DFT results

Compound & Symmetry & Case & Method & Remark & Result \\
\hline
Pb4H6Cl10Si4 & P-1 & at 3 GPa & r²SCAN+D3(BJ) & - & volume 20.6 Å³/atom \\
LaFe2CoC & P4/mmm & - & DFT (PBEsol) & - & formation energy 0.07 eV/atom \\
In3PAs2 & Pm & Pm order with 50% unlike pairs & GFN1-xTB (tight binding) & - & volume 27.5 Å³/atom \\
MgZnSn$_{2}$P$_{4}$O$_{16}$ & C2/m, No. 12 & under biaxial strain of +3% in the (001) plane & DFT (PBEsol) & - & volume 12.1 Å³/atom \\
PbGeSi4N8 & I-4 & - & HSE06 hybrid DFT & - & bulk modulus 233 GPa \\
PbZn$_{3}$SeTe$_{3}$ & Amm2, No. 38 & - & PET-OMat-S (machine-learned potential) & - & lowest optical phonon at the zone centre (negative if imaginary) -60.37 cm⁻¹ \\
chromium diarsenide & Pnnm, No. 58 & spin spiral, turn angle 90° & DFT (PBEsol) & - & density of states within about 0.4 eV of the Fermi level 0.502 states/eV per atom; largest spin moment on one atom 1.835 μB; energy relative to the parallel start 40.28 meV per Cr atom \\
SnGe$_{2}$STe$_{2}$ & P$\bar{3}$m1, No. 164 & - & HSE06 hybrid DFT & doubtful: it includes the strain energy of another functional's geometry & formation energy -0.08 eV/atom \\
FeGaO$_{4}$ & I4$_{1}$md, No. 109 & under biaxial strain of -0.8% in the (001) plane & DFT (PBEsol) & - & net magnetic moment 0.00 μB/atom \\
Hf$_{3}$Ru$_{2}$Ni & P4/mmm, No. 123 & - & vdW-DF-C09 & - & computed band gap 0.00 eV \\
RbCu$_{4}$Bi$_{3}$ & P4/mmm, No. 123 & - & DFT (PBEsol) & doubtful & density of states within about 0.2 eV of the Fermi level 0.274 states/eV per atom \\
Sr2CoZnO2S2 & P3m1 & - & DFT (PBEsol) & - & formation energy -1.70 eV/atom \\
Hf4TiV & Amm2 & - & HSE06 hybrid DFT & - & computed band gap 0.00 eV \\
YMnGe2 & Cmcm & - & r2SCAN meta-GGA & not the ground state; doubtful & formation energy -0.50 eV/atom \\
TaNbPd$_{6}$ & P$\bar{6}$m2, No. 187 & - & PET-MAD-S 1.6 (machine-learned potential) & - & volume 15.3 Å³/atom \\
AuNi2InSn4 & P-3m1 & - & DFT (PBEsol) & - & lowest optical phonon at the zone centre (negative if imaginary) 56.08 cm⁻¹ \\